Calculated properties

r2SCAN+rVV10 run on CuInZrTe4 in P2/m finished: average volume per atom = 30 A^3/atom
r2SCAN+rVV10 run on LaSi3As5 in P21 finished: magnetic moment = 0.0 μ_B/atom
r2SCAN+U run on orthorhombic CuO3Si in Pbam (remark: the magnetic order is undecided) finished: magnetic moment = 0.0 μ_B/atom
r2SCAN+rVV10 run on Sc2GeSe5 in C2/m finished: calculated band gap E_g = 1.0 eV